Na2SrPbF6 [R3]
functional: r2SCAN shifted to the HSE06 gap
refractive index n (λ → ∞): 1.54
ion-clamped dielectric constant: 2.38
index of refraction n for 589 nm light: 1.56
long-wavelength birefringence: 0.004
refractive-index anisotropy at 589 nm: 0.004
V-number: 46

BaMg3GeN4 [Cm]
functional: r²SCAN
electron effective mass along b: 0.23 m_e
electron mass in a direction 9° away from the perpendicular to the b–c plane: 0.60 m_e
electron effective mass at 9° from the c axis: 1.3 m_e